First-principles data

With LC-ωPBE-D3(BJ)/SMD//B3LYP-D4, we obtain for wet-chemical Si-Si bond oxidation by aqueous peracetic acid in a SiF₃-Si(SiH₃)₃ cluster representing silicon (3 additional explicit water molecules, 1 M etchant, stepwise oxidation) (remark: this method missed its lab check; the change with temperature is unreliable) a log10 of the Eyring rate constant per bond (s⁻¹) at 80 °C and 1 M etchant of 1.4.

Calculations on scission of SiCl₂F₂* into SiClF₂* and Cl* on Si-terminated MnP-type RhSi(011) (cell axes ordered b < a < c) with harmonic transition-state theory on optB88-vdW//rev-vdW-DF2 (remark: the same calculation in rev-vdW-DF2 missed its lab check on barriers) yield a log10 k_fwd (s⁻¹) at 200 °C of 3.9, a log10 k_fwd (s⁻¹) at 300 °C of 5.4, a log10 k_fwd (s⁻¹) at 400 °C of 6.4, a log10 of the reverse reaction rate per site in s⁻¹ at unit coverages and 300 °C of -5.4 and a log10 γ at 300 °C, γ = reaction probability per gas-surface collision of -6.8.